First-principles data

1. cadmium telluride (CdTe), +1% biaxial strain parallel to (001): B3PW91 calculated band gap 1.79 eV; vs observed: unstrained CdTe (F-43m): band gap 1.45 eV (298 K)
2. TaTiSi in P3m1: r²SCAN density of states within about 0.2 eV of the Fermi level 0.601 states/eV per atom, mean Fermi velocity 3.879 10⁵ m/s, Drude plasma energy (mean over directions) 4.159 eV, Drude plasma energy (in the basal plane) 4.991 eV, Drude plasma energy (along c) 1.441 eV, resistivity times mean free path, ρλ (mean over directions) 13.31 10⁻¹⁶ Ω m²